First-principles data

hybrid DFT (HSE06) run on monoclinic hafnium dioxide, Mo incorporated on the Hf sublattice (Mo_Hf), charge -1, spin 3/2, about C1 symmetry, nucleus: Hf with 7 O at 2.03 to 2.24 Å, 3.35 Å from the atom with the most spin (remark: hardly checked against measurements for such a metal; the isotropic part lacks core polarization) finished: ¹⁷⁷Hf Fermi contact hyperfine interaction = 4.80 MHz, ¹⁷⁷Hf anisotropic hyperfine parameter b (A∥ = a + 2b) = -0.19 MHz
PBEsol on HSE06 geometries run on HfZrO4 [Pc], Cu on Hf's site, polar orthorhombic phase, Hf and Zr in alternate (001) planes, charge +2, spin 3/2, about C1 symmetry, nucleus: Hf with 7 O at 2.04 to 2.21 Å, 3.64 Å from the atom with the most spin (remark: hardly checked against measurements for such a metal; a lower, rearranged state exists; the isotropic part lacks core polarization) finished: ¹⁷⁷Hf Fermi contact hyperfine interaction = -7.38 MHz, ¹⁷⁷Hf anisotropic hyperfine parameter b (A∥ = a + 2b) = 0.10 MHz